Formula	Symmetry	System	Functional	Theoretical band gap [eV]	measured
ZrTaNb4N6	P-6m2	-	DFT (LDA)	0.00	-
HfPt2Se6	R-3, rhombohedral	with the lattice vectors of HfPt2S6	HSE06+D3(BJ)	0.59	-
CaNi4O8	R-3m, rhombohedral	+0.5% (0001) biaxial strain	PBEsol+DMFT	0.68	-
PdP2O6	Pmna, orthorhombic	+3% strain along the [100] axis, no transverse cell relaxation	HLE17	1.76	-
InGa3NP2As	Pmm2, orthorhombic	-	TASK	0.73	-
PtPd2NiGe2	P-4m2, tetragonal	-	vdW-DF-cx	0.00	-
silver thiogallate	R-3m, rhombohedral	-	DFT-HSE06	1.80	AgGaS2 (I-42d): band gap 2.7 eV (300 K, thermal gap)
Hf6NbCr2In3	Cmmm, orthorhombic	-	DFT (LDA)	0.00	-
patronite vanadium tetrasulfide	C2/c, monoclinic	-	DFT-r2SCAN	1.04	band gap 1.0 eV (approximate)
HfNbCN	I4_1md, tetragonal	-	HISS	0.00	-
PbCd2SeS2	Cm, monoclinic	-	DD-RSH-CAM	2.97	-
Al4N3P	P-43m	+2.25% biaxial strain in the (001) plane	DFT-HSE06	0.48	-